DFT results

| Crystal | Case | Functional | Remark | Energy of mixing from GaSe and GaTe as such sheets [meV/atom] |
|---|---|---|---|---|
| Ga6Te5Se | 2D sheet | CHGNet 0.3.0 (machine-learned potential) | doubtful: the cell and its end members may not have kept one structure | 4.543 |
| Ga3TeSe2 | sheet | PBE+D3(BJ) | doubtful: it includes the strain energy of another functional's geometry | 5.157 |